Within HSE06 on r2SCAN geometries, P63mc 4H-SiC with 6.25% Te occupancy of the C sublattice (3.0×10²¹ cm⁻³) (ordered neutral h-site dopants, 4 Si neighbors, undoped-host lattice (r2SCAN), site sym. 3m, w/o SOC) (remark: not checked against measurements; another form is close in energy, and other methods may prefer it; the valence band edge is ill-defined) is found to have a theoretical mean energy of the second-lowest impurity band in the gap (above the valence band edge) of 1.25 eV, a theoretical bottom of the second-lowest impurity band in the gap (above the valence band edge) of 0.89 eV, a theoretical top of the second-lowest impurity band in the gap (above the valence band edge) of 1.75 eV, a filling of the second-lowest impurity band in the gap of 100 %, a share on Te of the second-lowest impurity band in the gap of 18 % and a share on Te's neighbors of the second-lowest impurity band in the gap of 32 %. Within ωB97M-V/SMD//B3LYP-D4, the aqueous cleavage of the Si-N bond of Si(OH)3-N(SiH3)2 (a cluster model of silicon nitride) by water (helped by H3PO4) (3 further explicit waters, etchant at 1 mol/L, associative path) (remark: this method missed its lab check; in ωB97M-V/SMD it lies below a neighboring minimum, so is no barrier from that side) is found to have a relative free energy of the second transition structure (H transfer) at 25 °C, with the sum of the isolated reactants set to zero of 48.0 kJ/mol and a free energy of the third transition state (Si-N bond breaking) with respect to the isolated reactants at 25 °C of 42.9 kJ/mol. gaseous SiCpF2 (name: (cyclopentadienyl)difluorosilicon) was studied in binary-encounter-Bethe (BEB) theory on Hartree-Fock orbitals with an ωB97M-V threshold (remark: not checked against measurements), where its k_iz (Maxwellian, T_e = 2 eV) equals 4.5e-16 m³/s, its k_iz (Maxwellian, T_e = 3 eV) equals 3e-15 m³/s, its k_iz (Maxwellian, T_e = 5 eV) equals 1.8e-14 m³/s and its k_iz (Maxwellian, T_e = 10 eV) equals 9.3e-14 m³/s. ferroelectric orthorhombic (Pca2_1) Hf0.75Zr0.25O2 with 6.25% uncompensated oxygen vacancies (per O site) (stress-free, Hf24Zr8O60 SQS supercell, one configuration) was studied in r2SCAN+rVV10, where its effective coordination number of Hf equals 6.5, its mean interatomic distance from Hf to its bonded neighbors equals 2.128 Å, its effective coordination number of Zr equals 5.7, its mean interatomic distance from Zr to its bonded neighbors equals 2.139 Å, its effective coordination number of O equals 3.4 and its mean interatomic distance from O to its bonded neighbors equals 2.129 Å. Within RPBE//rev-vdW-DF2, the (001) surface of Rh2Si in Pnma (outer planes as cut: Rh/Si/Rh/Rh at depths of 0.0/0.3/0.9/1.7 Å, axes: 5.5 × 3.9 × 7.4 Å) (remark: not checked against measurements) is found to have a work function φ of 4.6 eV. Within LDA, wurtzite GaN with B on 8.33% of the cation sites ((0001) film at +1% biaxial strain, one quasi-random Ga44B4N48 cell) (remark: not checked against measurements) is found to have a static dielectric constant in the c-plane, strain-clamped of 10.16 and an ε_33^S (static) of 11.02. Within collision-limit rate theory on PBE0-D3(BJ)//ωB97X-D3(BJ), HfI4 + AlH3 → HfHI3 + AlH2I (gas-phase ligand exchange) (remark: not checked against measurements; no saddle was found, and the real rate may be far lower) is found to have an upper-bound log₁₀[k_∞(100 °C)/(cm³ molec⁻¹ s⁻¹)] of -13.2, an upper-bound log₁₀[k_∞(200 °C)/(cm³ molec⁻¹ s⁻¹)] of -11.9, an upper-bound log₁₀[k_∞(300 °C)/(cm³ molec⁻¹ s⁻¹)] of -11.0 and an upper-bound log₁₀[k_∞(400 °C)/(cm³ molec⁻¹ s⁻¹)] of -10.4. Within scalar-relativistic Hartree-Fock, an isolated pair of neutral Na and Sc atoms (lowest electronic state found, relative to the separate atoms) (remark: not checked against measurements) is found to have a two-body interaction energy at 0.4 Å separation of 1064.2 eV, a two-body interaction energy at 0.45 Å separation of 770.6 eV, a two-body interaction energy at 0.5 Å separation of 561.8 eV, a two-body interaction energy at 0.6 Å separation of 316.8 eV, a two-body interaction energy at 0.7 Å separation of 194.1 eV and a two-body interaction energy at 0.8 Å separation of 128.4 eV.